At the DFT-r2SCAN level, NbCdGa2 (No. 123) shows a density of states within about 0.2 eV of the Fermi energy of 0.564 states/eV per atom and an average band velocity magnitude at EF of 4.756 10⁵ m/s. At the MS2 level, Pd2AgZn (No. 225) (P = 4 GPa) shows a density of states within about 0.2 eV of the Fermi energy of 0.172 states/eV per atom and an average band velocity magnitude at EF of 10.12 10⁵ m/s. According to DFT-PBEsol, Ti3NbRu4 (Pmmm) has a density of states within about 0.2 eV of the Fermi energy of 0.468 states/eV per atom, an isotropic shear modulus μ (Hill approximation) of 108.3 GPa, a Young's modulus (Voigt–Reuss–Hill average) of 282.4 GPa, a νH of 0.304, a longitudinal wave speed cL in a polycrystal of 6.471 km/s and a shear sound speed (polycrystalline) of 3.433 km/s. According to r2SCAN-L, Pd3Bi (No. 59) (same cell size and shape as Pd3Sn) has a density of states within about 0.2 eV of the Fermi energy of 0.547 states/eV per atom.